{"compound": "Ga₂MgSiN₄", "space_group": "I4̄2m", "method": "r2SCAN meta-GGA", "compression modulus [GPa]": 194}
{"compound": "Au₄SrBa₄", "space_group": "C2/m", "method": "r2SCAN meta-GGA", "formation energy [eV/atom]": -0.69}
{"compound": "In₂Pd₂Sc", "space_group": "R3̄m", "method": "r2SCAN meta-GGA", "Pd–Pd nearest-neighbor distance [Å]": 2.73, "first-neighbor distance r(Pd–In) [Å]": 2.76, "first-neighbor distance r(Sc–Pd) [Å]": 2.92}
{"compound": "BaPdPtGa", "space_group": "R3m", "method": "r2SCAN meta-GGA", "plasma frequency [eV]": 4.43, "vF,rms [×10⁵ m/s]": 6.43, "ρλ [×10⁻¹⁶ Ω m²]": 17.4, "plasma frequency along the direction where it is lowest [eV]": 2.22, "maximum plasma frequency [eV]": 5.20, "ρ × λ (best axis) [×10⁻¹⁶ Ω m²]": 13.2}